Calculated properties

[r²SCAN+SOC] Y3AuAl3Ge2 (yttrium gold aluminum germanide) (No. 189), (10-10) surface plane, 12.1 Å thick film (remark: doubtful: it includes the strain energy of another functional's geometry): surface energy = 1.0 J/m2
[MACE-MPA-0 (machine-learned potential)] NbCo (Pnma), (010) surface, 5.9 Å film: surface energy = 2.3 J/m2
[r2SCAN] Ta7Rh6 (R-3m), (10-11) surface, 8.8 Å film: surface energy = 2.8 J/m2
[PBEsol] Cr-Ir compound CrIr3 (No. 59), (100) surface plane, 8.5 Å thick film: surface energy = 2.9 J/m2
[r²SCAN+SOC] Np2Pt2In (P4/mbm), (100) surface, 3.8 Å film (remark: doubtful: it includes the strain energy of another functional's geometry): surface energy = 1.4 J/m2
[PBEsol] Na2HOBr (No. 11), (010) surface plane, 7.4 Å thick film: surface energy = 0.3 J/m2
[vdW-DF3-opt2] BaRh2Sn (P63/mmc), (10-10) surface, 11.8 Å film (remark: doubtful: it includes the strain energy of another functional's geometry): surface energy = 1.4 J/m2
[r2SCAN] monoclinic NiTi, (001) surface plane, 13.9 Å thick film: surface energy = 1.9 J/m2
[PET-MAD-S 1.6 (machine-learned potential)] Y-Au-Cu-In compound YAuCuIn (No. 216), (110) surface plane, 4.8 Å thick film: surface energy = 1.1 J/m2
[PET-OMat-S (machine-learned potential)] Pd2CuIn (I4/mmm), (100) surface, 10.1 Å film: surface energy = 1.2 J/m2
[r2SCAN] CoSn4 (I41/acd), (110) surface, 6.5 Å film (remark: doubtful): surface energy = 0.7 J/m2
[LDA] CaHgO2 (calcium mercury oxide) (No. 166), (11-20) surface plane, 7.1 Å thick film: surface energy = 0.9 J/m2
[r2SCAN] dicalcium stannate (No. 55), (100) surface plane, 14.3 Å thick film: surface energy = 1.8 J/m2
[r2SCAN] La2Ag2O5 (lanthanum silver oxide) (No. 12), (100) surface plane, 18.4 Å thick film: surface energy = 0.7 J/m2
[N12] Na2CN2 (C2/m), (010) surface, 9.9 Å film (remark: doubtful: it includes the strain energy of another functional's geometry): surface energy = 0.3 J/m2
[LDA] ordered In0.5Al0.5As0.5Sb0.5 (No. 59), (100) surface plane, 17.5 Å thick film (remark: doubtful: it includes the strain energy of another functional's geometry): surface energy = 0.5 J/m2
[HSE06] Ta-Mo-Ga compound Ta2MoGa (No. 123), (110) surface plane, 7.0 Å thick film (remark: doubtful: it includes the strain energy of another functional's geometry): surface energy = 2.3 J/m2
[LDA] In5GaAs2Sb4 (No. 5), (100) surface plane, 13.4 Å thick film (remark: doubtful: it includes the strain energy of another functional's geometry): surface energy = 0.6 J/m2
[vdW-DF2] Ca-La-Zn compound CaLa4Zn5 (No. 123), (110) surface plane, 5.2 Å thick film (remark: doubtful: it includes the strain energy of another functional's geometry): surface energy = 0.7 J/m2
[PBEsol] Y5Bi4Se (yttrium bismuth selenide) (No. 87), (100) surface plane, 19.4 Å thick film: surface energy = 0.8 J/m2
[AM05] potassium silver trifluoride (No. 62), (100) surface plane, 12.3 Å thick film (remark: doubtful: it includes the strain energy of another functional's geometry): surface energy = 0.3 J/m2
[r2SCAN] Y2NiSi2 (yttrium nickel silicide) (No. 12), (010) surface plane, 8.3 Å thick film: surface energy = 1.7 J/m2
[PBEsol] Rh-Co-Ni-Al compound RhCo2Ni2Al5 (No. 123), (101) surface plane, 11.2 Å thick film: surface energy = 2.7 J/m2
[PBEsol] Sr4SbBr5 (No. 12), (010) surface plane, 9.2 Å thick film: surface energy = 0.4 J/m2
[PBEsol] La-Pd-Ga compound LaPd2Ga (No. 166), (10-10) surface plane, 7.6 Å thick film: surface energy = 1.3 J/m2
[PBEsol] KMnF4 (P21/c), (010) surface, 3.8 Å film: surface energy = 0.3 J/m2
[optPBE-vdW] Pd-Au-Ag compound PdAu4Ag4 (No. 139), (001) surface plane, 6.0 Å thick film (remark: doubtful: it includes the strain energy of another functional's geometry): surface energy = 1.1 J/m2
[PBEsol] YCu3P2 (yttrium copper phosphide) (No. 164), (11-20) surface plane, 3.9 Å thick film: surface energy = 1.2 J/m2
[r²SCAN+SOC] monoclinic indium orthoniobate, (010) surface plane, 11.6 Å thick film: surface energy = 0.9 J/m2
[HSE06] MgCd3Zn2S6 (magnesium cadmium zinc sulfide) (No. 157), (10-10) surface plane, 17.9 Å thick film: surface energy = 0.3 J/m2
[HSE06] Pd-Ag-Ga compound Pd4Ag3Ga (No. 139), (100) surface plane, 4.2 Å thick film (remark: doubtful: it includes the strain energy of another functional's geometry): surface energy = 1.0 J/m2
[HSE06] La-Zn-In compound La6ZnIn (No. 139), (100) surface plane, 5.3 Å thick film (remark: doubtful: it includes the strain energy of another functional's geometry): surface energy = 0.7 J/m2